Computed values

With r2SCAN+SOC, we obtain for ScCo₂IrB (P4/mmm) a MCA constant of 0.20 MJ/m³ and an anisotropy energy E_ani of 0.039 meV per magnetic atom.

Calculations on Cs2MnSnTe4 (Fddd) with r2SCAN+SOC yield a MCA constant of 0.019 MJ/m³.

Calculations on Ir₂CrGa (I4/mmm) with r2SCAN+SOC yield a MCA constant of -2.32 MJ/m³ and an anisotropy energy E_ani of -0.79 meV per magnetic atom.

Calculations on La₃YFe₄O₁₂ (Pm) with r2SCAN+SOC yield a MCA constant of 0.048 MJ/m³ and an anisotropy energy E_ani of 0.018 meV per magnetic atom.

With r2SCAN+SOC, we obtain for TaNiVS₄ (Imma) a MCA constant of 0.72 MJ/m³ and an anisotropy energy E_ani of 0.27 meV per magnetic atom.

With r2SCAN+SOC, we obtain for KNaMoBr₆ (P3̄1c) a MCA constant of -2.86 MJ/m³ and an anisotropy energy E_ani of -5.3 meV per magnetic atom.

With r2SCAN+SOC, we obtain for V₃Rh₃Pd₂ (Pmmm) a MCA constant of 0.081 MJ/m³ and an anisotropy energy E_ani of 0.019 meV per magnetic atom.

Calculations on Ti₅NbMn₆ (Immm) with r2SCAN+SOC yield a MCA constant of 0.0010 MJ/m³ and an anisotropy energy E_ani of 0.0002 meV per magnetic atom.

Calculations on Mn₂FeSi (Pmmm) with r2SCAN+SOC yield a MCA constant of 0.22 MJ/m³ and an anisotropy energy E_ani of 0.022 meV per magnetic atom.

Calculations on Y2CoZnC (P4/mmm) with r2SCAN+SOC yield a MCA constant of 0.26 MJ/m³ and an anisotropy energy E_ani of 0.15 meV per magnetic atom.

Calculations on ZrVAl (Imma) with r2SCAN+SOC yield a MCA constant of 0.20 MJ/m³ and an anisotropy energy E_ani of 0.066 meV per magnetic atom.

With r2SCAN+SOC, we obtain for MnCo₂Ni₅ (Fmm2) a MCA constant of 0.12 MJ/m³ and an anisotropy energy E_ani of 0.0079 meV per magnetic atom.

With r2SCAN+SOC, we obtain for MnCoZn₂ (I4/mmm) a MCA constant of -0.32 MJ/m³ and an anisotropy energy E_ani of -0.052 meV per magnetic atom.

With r2SCAN+SOC, we obtain for Fe₇Ge₄ (P6̄m2) a MCA constant of -0.28 MJ/m³ and an anisotropy energy E_ani of -0.036 meV per magnetic atom.

Calculations on Fe₅Co₆Si (Immm) with r2SCAN+SOC yield a MCA constant of 0.12 MJ/m³, an anisotropy energy E_ani of 0.0094 meV per magnetic atom, a magnetic anisotropy field H_K of 0.14 T, a magnetic hardness parameter √(K/(μ₀M_s²)) of 0.18 and an upper bound on (BH)_max of 228 kJ/m³.

Calculations on TaFeIrPt (Pmmm) with r2SCAN+SOC yield a MCA constant of 2.94 MJ/m³, an anisotropy energy E_ani of 1.1 meV per magnetic atom, a magnetic anisotropy field H_K of 19 T, a magnetic hardness parameter √(K/(μ₀M_s²)) of 4.85 and an upper bound on (BH)_max of 31 kJ/m³.